Computed values

Task: estimate the HSE06 hybrid DFT result for the neutral Mn vacancy (V_Mn) in tetragonal Rb2MnF5 [P4/mmm] (32-atom host supercell).
Answer: calculated largest energy gap near the Fermi level 2.165 eV, calculated energy gap between occupied and unoccupied states 0.209 eV, total magnetic moment per cell 1 μ_B and largest on-site spin moment 3.424 μ_B

Task: estimate the vdW-DF-C09 result for a neutral Zn-on-Cu antisite (14-fold site) in TaCu3Zn2 [P4/mmm] (24-atom cell, from the pure elements) (remark: doubtful: it includes the strain energy of another functional's geometry).
Answer: defect formation energy 0.06 eV